crystal & space group & case & functional & remark & result & lab value \\
\hline
rhombohedral CdGd3O & R-3m, no. 166 & -3% uniaxial deformation along [0001], cell otherwise fixed & PBEsol & - & largest spin moment on one atom 6.932 μB; energy relative to the unstrained cell 8.794 meV/atom; uniaxial stress, positive in tension -4.488 GPa & - \\
orthorhombic Cl2O2Se & Fdd2, no. 43 & pressure: 2 GPa & MACE-MPA-0+D3(BJ) (machine-learned potential) & - & volume 20.5 Å³ per atom & - \\
monoclinic S6SnTaZr & Cm, no. 8 & - & r2SCAN+rVV10 & - & energy of formation -1.20 eV per atom & - \\
triclinic C14H18Br2N2Pd & P-1, no. 2 & pressure: 6 GPa & B1WC & - & computed smallest direct gap 3.865 eV & - \\
triclinic SeTeW & P-1, no. 2 & C2/m ordering & rev-vdW-DF2 & - & volume 23.8 Å³ per atom & - \\
cubic Ba2CoMoO6 & Fm-3m, no. 225 & - & PBEsol+DMFT & - & largest lasting moment of a d shell in the paramagnet 2.823 μB; largest instantaneous moment of a d shell 2.867 μB & - \\
V3GaC & Cmcm & at 6 GPa & PBEsol & - & volume 11.6 Å³ per atom & - \\
Na5NpO6 & C2/m & +2.25% biaxial strain in the (100) plane & SOGGA11 & - & mean electronic relative permittivity 2.977; long-wavelength refractive index (mean over directions) 1.726 & - \\
rhombohedral CsInS2 & R-3m, no. 166 & - & PBEsol & - & volume 26.3 Å³ per atom & - \\
Mg5NiIn & P4/mmm & -0.75% biaxial strain in the (001) plane & r2SCAN & doubtful & energy relative to the unstrained cell 0.666 meV/atom & - \\
cubic Al4CoFeO8 & F-43m, no. 216 & - & r2SCAN & not the ground state & net moment 0.50 μB per atom & - \\
hexagonal BaO2Sr & P-6m2, no. 187 & -1% uniaxial strain parallel to [11-20] & HSE06@PBE & - & computed band gap 4.29 eV & - \\
tetragonal AuGa4Pt3Sr2 & P-4m2, no. 115 & constrained to the Sr2Pt3AuSn4 lattice & LDA & - & computed band gap 0.00 eV & - \\
famatinite-type AsCu3Se4 & - & +5.4% shear deformation between [100] and [001] & r2SCAN & - & computed band gap 0.00 eV & unstrained AsCu3Se4 (I-42m): band gap = 0.88 eV (298 K) \\
HfIrAu & Cmcm & - & SevenNet-0 (machine-learned potential) & - & volume 18.0 Å³ per atom & - \\
cubic AgCl6Cs2Rh & Fm-3m, no. 225 & - & PBEsol & - & onset of strong absorption (10 per μm) 1.932 eV; reflectance at 589 nm 41.96 %; refractive index at 589 nm 3.942; extinction coefficient at 589 nm 1.657; refractive index at 193 nm 1.924; extinction coefficient at 193 nm 0.193 & - \\